DFT results

r2SCANh gives Sr3SnTeS7 in R3c a magnetization M of 0.00 Bohr magnetons per atom.